Calculated properties

InSb in F-43m, in tension along [110], other stresses relaxed by DFT (r2SCAN) (remark: on a k-mesh that may miss the band edges) -> calculated band-gap energy at 25% tensile elongation 0.00 eV
Σ3 [11̄0] (551̄)/(117) asymmetrical tilt grain boundary in diamond-structure carbon by hybrid DFT (HSE06) (remark: from thin grains and few k-points, so it can be tenths of an eV off; the two grains' band edges are offset, which narrows the gap; the boundary was relaxed in a higher electronic state) -> calculated energy gap 2.61 eV, highest occupied level relative to the bulk VBM 0.00 eV, lowest empty level relative to the bottom of the bulk conduction band -2.56 eV
AlN in P6₃mc, ordered alloy with cadmium at a site fraction x = 1/8 on the aluminum sublattice, WZ structure, P3m1 Al₇CdN₈ cell, charge state q = 0, tension ∥ [0001], other σij = 0 by HSE06 on r2SCAN geometries (remark: on a coarse k-mesh that may miss the band edges) -> bandgap between the highest occupied and lowest unoccupied states at the maximum of the r2SCAN stress–strain curve (zero if the guest species contributes free carriers) 0.00 eV
SiO2 in P3121, α-quartz structure, in compression along [10-10], other stresses relaxed by DFT (r2SCAN) (remark: on a k-mesh that may miss the band edges) -> calculated energy gap Eg when compressively strained by 10% 6.67 eV, calculated energy gap Eg when compressively strained by 12% 6.65 eV, calculated energy gap Eg when compressively strained by 14% 6.61 eV, calculated energy gap Eg when compressively strained by 16% 6.56 eV, calculated energy gap Eg when compressively strained by 18% 6.43 eV, calculated energy gap Eg when compressively strained by 20% 6.24 eV
Σ11 (332)[1-10] symmetric tilt grain boundary in rock-salt MgO by hybrid DFT (HSE06) (remark: from thin grains and few k-points, so it can be tenths of an eV off; the two grains' band edges are offset, which narrows the gap) -> calculated energy gap 4.43 eV, highest occupied level relative to the bulk VBM 0.80 eV, lowest empty level relative to the bottom of the bulk conduction band -1.26 eV
Si in Fd3̄m, ordered alloy with tin at a site fraction x = 1/8 on the silicon sublattice, electrically neutral P4̄3m cell of Si₇Sn, shear loading along [112̄] on (111), fully relaxed apart from the imposed shear by HSE06 on r2SCAN geometries (remark: on a coarse k-mesh that may miss the band edges) -> bandgap between the highest occupied and lowest unoccupied states at the maximum of the r2SCAN stress–strain curve (zero if the guest species contributes free carriers) 0.00 eV
InP in F-43m, in shear on (110) along [001], other stresses relaxed by DFT (r2SCAN) (remark: on a coarse k-mesh that may miss the band edges) -> band-gap energy at the highest point of the r2SCAN stress–strain curve 0.00 eV
WSi2 in I4/mmm, free-standing 0.57 nm diameter [100] nanowire, 6 atoms per repeat, as W2Si4 by DFT (r2SCAN) (remark: partly reconstructed from the ideal cut) -> calculated bandgap 0.08 eV; vs observed: WSi2 (hexagonal, P6222): band gap = 0.4 eV (film, thermal gap from intrinsic region above 800 K, metastable phase, sheet resistivity vs temperature)